{"formula": "gas-phase reaction [MgF2]2 → 2 MgF2", "xc": "CCSD(T)//PBE0-D3(BJ)", "remark": "not checked against measurements", "reaction enthalpy for dissociation at 298 K [kJ/mol]": 253.3}
{"formula": "an O vacancy with added NH near the interface of amorphous Al2O3 on amorphous InGaZnO4", "case": "0.4 Å into the amorphous Al2O3 from interface 2", "xc": "HISS", "remark": "one site in one model; includes a wider rearrangement of the stack; an unsure charge correction; a lower structure may be missing; the passivant doesn't stay bonded at the defect; not checked against measurements", "NH binding energy (positive = bound) vs. the free radical, charge state +2 before and after [eV]": 1.59, "binding energy with respect to a gas-phase NH radical (positive when bound) for EF at the valence band edge of amorphous InGaZnO₄ [eV]": 6.67, "NH binding energy referenced to the isolated radical (Fermi level at the center of the amorphous InGaZnO₄ bandgap, positive if favorable) [eV]": 3.12}
{"formula": "C", "sg": "Fd-3m", "case": "interstitial O, charge 0, C2 symmetry, local vibrational mode: the highest of 2 found about its light atoms, an asymmetric C-O-C stretch", "xc": "r²SCAN", "mode kinetic energy fraction on the defect O": 0.60, "kinetic energy fraction of the mode localized on a C neighbor at 1.26 Å from the defect O": 0.21, "kinetic energy fraction of the mode localized on a C neighbor at 1.27 Å from the defect O": 0.17, "vibration angle of the defect's O atom from a ⟨111⟩ direction [degrees]": 1}
{"formula": "an isolated pair of neutral B and Zn atoms", "case": "lowest electronic state found, relative to the separate atoms", "xc": "scalar-relativistic PBE0", "remark": "not checked against measurements", "E_int at R = 0.8 Å [eV]": 61.91, "E_int at R = 0.9 Å [eV]": 39.23, "E_int at R = 1 Å [eV]": 25.55, "E_int at R = 1.1 Å [eV]": 16.76, "E_int at R = 1.2 Å [eV]": 10.90, "E_int at R = 1.3 Å [eV]": 6.947}
{"formula": "the reaction Ir(EtCp)(chd)* → Ir(cyclo[C(CHCH3)CHCHCHCH])(chd)* + H* on Ir(111) precovered with 7.4 O per nm²", "case": "1.61 nm² cell, chd: 1,3-cyclohexadiene", "xc": "optB88-vdW//rev-vdW-DF2", "remark": "the same calculation in rev-vdW-DF2 missed its lab check on clean surfaces' barriers; the barrier may be too high, as the path starts above the reactants' lowest state; any barrier to entering the layer is left out", "saddle-point energy with respect to the gaseous reactant [eV]": -0.26}
{"formula": "Si(OH)₃-C₂H₅ dissolved in water", "case": "reactant, before attack at the bond written as a dash", "xc": "ωB97M-V/SMD//B3LYP-D4", "Wiberg bond order (WBO) of the silicon–carbon bond to the leaving group": 0.78, "charge of the central Si in Knizia's intrinsic atomic orbital scheme [e]": 1.85, "intrinsic atomic orbital (IAO) charge of the departing carbon [e]": -0.76, "energy of the highest occupied molecular orbital [eV]": -10.550, "energy of the lowest unoccupied molecular orbital (which may be diffuse) [eV]": 0.738}
{"formula": "gaseous MoCl3(OtBu)", "case": "name: (tert-butoxo)trichloromolybdenum", "xc": "ωB97M-V//ωB97X-D3(BJ)", "remark": "not checked against measurements", "IP_vert [eV]": 8.34, "adiabatic ionization energy [eV]": 7.89, "electron affinity at the fixed neutral geometry [eV]": 1.41, "EA (adiabatic) [eV]": 2.38, "vertical detachment energy of the anion [eV]": 3.21}
{"formula": "Si₂Cl₆* dissociation into SiCl₂SiCl₃* and Cl* on Si-terminated CoSi₂(111) with 2.7 preadsorbed Co atoms per nm²", "case": "lateral cell area: 1.12 nm²", "xc": "harmonic transition-state theory on RPBE//rev-vdW-DF2", "remark": "DFT didn't follow the whole path; the saddle is mainly another motion than the bond's breaking; the reactant is unbound in this method, so this means little", "200 °C forward rate constant, log10(k/s⁻¹)": 11.0, "300 °C forward rate constant, log10(k/s⁻¹)": 11.2, "400 °C forward rate constant, log10(k/s⁻¹)": 11.4}
{"formula": "wet-chemical oxidation of the Si-H bond in a Si(SiH₃)₂F-H cluster representing silicon by aqueous HO₂⁻", "case": "with 3 extra water molecules treated explicitly, 1 mol L⁻¹ etchant, oxidation via a multistep mechanism", "xc": "LC-ωPBE-D3(BJ)/SMD//B3LYP-D4", "remark": "this method missed its lab check", "G_rel of the reactant complex (RC) at 25 °C, with the infinitely separated reactants set to zero [kJ/mol]": 8.5, "ΔG of the adduct intermediate with respect to the separate reactants at 25 °C [kJ/mol]": -23.2, "ΔG(TS2) vs. separated reactants (O–H formation, Si–H and O–O scission, H transfer, 25 °C) [kJ/mol]": 61.4, "Gibbs free energy of the product complex relative to the separated reactants at 25 °C [kJ/mol]": -448.4}
{"formula": "freestanding (100)-oriented tetragonal ZrO₂ (P42/nmc) thin film with a thickness of 8 cation layers", "case": "indexing cell: 3.6 × 3.6 × 5.2 Å, surface substitution: O → 2 F, count on each face: 2 per 37 Å² cell", "xc": "LDA on r2SCAN+rVV10 geometries", "remark": "not checked against measurements", "surface energy γ (mean of both faces, relative to the crystal and free HF and H2O at 0 K) [J m⁻²]": -0.38, "energy with respect to the bulk monoclinic (P21/c) phase and isolated HF and H₂O molecules at 0 K [meV per cation]": -57.2, "energy of the uncleaved crystal above the bulk monoclinic phase (space group P21/c) [meV per cation]": 54.7, "size of the vacuum-level shift from one face to the other [eV]": 0.00}
{"formula": "the gas-phase dissociation BClI → BCl + I", "xc": "ωB97M-V//ωB97X-D3(BJ)", "remark": "not checked against measurements", "bond cleavage energy at 0 K [eV]": 1.69}
{"formula": "the reaction cyclo[CH(SiCl2)CHCHCHCH]* → (Cp)* + SiCl2* on Ni/Si-terminated NiSi(111)", "xc": "harmonic transition-state theory on r2SCAN+rVV10//rev-vdW-DF2", "remark": "the same calculation in rev-vdW-DF2 missed its lab check on barriers; the barrier may be too low, as DFT didn't follow the whole path", "200 °C forward rate constant, log10(k/s⁻¹)": 6.1, "300 °C forward rate constant, log10(k/s⁻¹)": 7.4, "400 °C forward rate constant, log10(k/s⁻¹)": 8.3, "log10 of the site-normalized backward rate constant in s⁻¹ at unit coverages, 300 °C": 4.7}
{"formula": "amorphous In-Ga-Zn oxide (In:Ga:Zn = 2:1:2)", "case": "In atom (bonded to 6 O; 3.04 Å from the defect) at interstitial H (charge -1; as a hydroxyl; nearest metals Zn at 2.4 Å, Zn at 2.4 Å, Zn at 2.6 Å, In at 2.9 Å and In at 3.0 Å)", "xc": "r²SCAN", "remark": "not checked against measurements; a learned potential made the glass; it may ionize in a larger cell; metals trap two of the electrons, and in HSE06 such forms are almost never as stable as charge +1; includes a lasting rearrangement of the glass; without the cell's charged background, about 0.2 eV higher per unit of positive charge; with the core hole its sign may differ", "initial-state chemical shift of the In 1s binding energy from its mean in the defect-free film [eV]": 0.02, "defect-induced initial-state shift in the In 1s binding energy of the same atom [eV]": 0.10}
{"formula": "SiO₂ in non-crystalline form", "case": "reaction Si-O + H2 → Si-H + H-O of one molecule with one Si-O bond, breaking one 1.62 Å bond, chosen for its low saddle-point energy, between an attacked Si with 4 O ligands and a leaving O linking 2 Si at an angle of 132°", "xc": "r2SCAN+rVV10", "remark": "not checked against measurements; a learned potential made the glass", "initial-state energy (molecule next to the bond) referenced to the free gas and the bare glass [eV]": -0.11}
{"formula": "OH-covered monoclinic HfO₂(1̄11) (2.3 terminal OH nm⁻², 2.3 bridging OH nm⁻²)", "case": "band of the Mo-C stretch of C bonded to Mo and O (one mode per cell) at the reacting site after the step Mo(CO)6 → Mo(CO)5* + CO, A_cell = 1.3 nm²", "xc": "rev-vdW-DF2", "remark": "such values missed their lab check in r2SCAN+rVV10; the product may have lower forms", "wave number (harmonic) [1/cm]": 472}
{"formula": "the gas-phase dissociation OsMe → Os + CH3", "xc": "B2GP-PLYP-D3(BJ)//ωB97X-D3(BJ)", "remark": "not checked against measurements", "bond cleavage energy at 0 K [eV]": 2.49}
{"formula": "cadmium telluride (CdTe)", "sg": "F4̄3m", "case": "under uniaxial tension along [100], all other stress components relaxed", "xc": "GGA-PBEsol", "true stress σ at a tensile strain of 1% [GPa]": 0.25, "true stress σ at a tensile strain of 2.5% [GPa]": 0.63, "true stress σ at a tensile strain of 5% [GPa]": 1.36, "true stress σ at a tensile strain of 7.5% [GPa]": 2.14, "true stress σ at a tensile strain of 10% [GPa]": 2.99, "true stress σ at a tensile strain of 12.5% [GPa]": 3.89}
{"formula": "beta-gallium(III) oxide", "case": "copper-for-gallium substitution, charge 0, spin 1, on the Ga site with 6 O at a mean 2.00 Å, about Cs symmetry, nucleus: Cu with 6 O at 1.94 to 2.05 Å, part of the defect and with the most spin", "xc": "HSE", "remark": "transition-metal guests' couplings missed their lab check; much of the isotropic part may be the PAW potential's error; the orbital term is left out, and may be large", "smallest-magnitude principal value of the ⁶³Cu hyperfine tensor [MHz]": -278, "⁶³Cu hyperfine A-tensor eigenvalue with the second-largest absolute value [MHz]": -280, "⁶³Cu principal hyperfine coupling constant (largest in magnitude) [MHz]": -323, "core-polarization contribution to the isotropic hyperfine coupling constant of ⁶³Cu [MHz]": -168}
{"formula": "an isolated pair of neutral I and Ir atoms", "case": "lowest electronic state found, relative to the separate atoms", "xc": "scalar-relativistic PBE0", "remark": "not checked against measurements", "E_int at R = 0.9 Å [eV]": 513.6, "E_int at R = 1 Å [eV]": 325.2, "E_int at R = 1.1 Å [eV]": 208.4}
{"formula": "clean α-Al₂O₃(0001) surface", "case": "Hf atom (bonded to 4 I, and to 3 O of the surface) of intact adsorbed HfI4, 0.73 nm⁻² coverage", "xc": "PBEsol ΔSCF on r2SCAN+rVV10 geometries", "remark": "its lab check passed, but had no case like this; its calibration, in a metal, may not carry over; at best metastable, as a reacted form is lower; less sure for a transition metal in a compound", "Hf 4f7/2 core-level binding energy (CLBE, from the surface's pre-adsorption vacuum level, aligned to one measured peak) [eV]": 22.06}
{"formula": "Pca21-phase HfO₂ doped with 6.25% Gd and 3.12% Si (cation-site basis) and containing 1.56% compensating O vacancies (O-site basis)", "case": "zero stress, single Hf₂₉Gd₂SiO₆₃ SQS cell, homogeneous polarization switching with polar and spacer layers interchanged", "xc": "r2SCAN+rVV10", "remark": "not checked against measurements; includes an atom's hop to another site", "end-point energy difference of the switching path (final minus initial) at fixed dopant arrangement [meV per formula unit]": 23.6, "spontaneous polarization Ps (half the switched charge along c) [μC/cm²]": 44.2}
{"formula": "β-Si₃N₄(0001) terminated with 6.0 OH nm⁻² and 6.0 NH nm⁻²", "case": "ordered monolayer of the silanetriol C12H28O3Si (O-H* + R-Si(OH)3 → O-Si(OH)2R* + H2O, R = dodecyl)", "xc": "rev-vdW-DF2", "remark": "this kind of calculation missed its lab check; the silanes aren't cross-linked", "most favorable packing density by energy per molecule (2 or 4) [molecules/nm²]": 2.00}
{"formula": "polycrystalline L12 Al3Sc interconnect line with no liner", "case": "trench depth = 2 × width, 295 K, diffuse wall scattering, grains as long as the line is wide", "xc": "r2SCAN + a Boltzmann-Landauer line model", "remark": "not checked against measurements; some of the line model's inputs missed their lab checks", "resistivity from phonon scattering [μΩ cm]": 6.12, "resistivity added by wall scattering (10 nm wide trench) [μΩ cm]": 9.47, "resistivity added by wall scattering (20 nm wide trench) [μΩ cm]": 4.67}
{"formula": "a free-standing (-111) film of 5 cation layers cut from monoclinic (P21/c) Hf0.5Zr0.5O2", "case": "Hf and Zr in alternate planes, with 1 × (O replaced by 2 F) on each face per 44 Å² cell", "xc": "r2SCAN+rVV10", "remark": "the same calculation in HSE06 missed its lab check; the k-mesh can miss a band edge", "depth of the bulk valence band maximum below the higher of the two surface vacuum levels [eV]": 7.41, "depth of the bulk valence band maximum below the lower of the two surface vacuum levels [eV]": 7.33}